First-principles data

## low-density a-InGaZnO4 model with ρ = 5.24 g·cm⁻³, In atom (bonded to 5 O at 2.07 to 2.24 Å), pristine structure from quench run 7
LAK on r2SCAN geometries results
remark: such values missed their lab check, which had only other elements; a learned potential made the glass
¹¹⁵In quadrupolar coupling constant C_Q: 200 MHz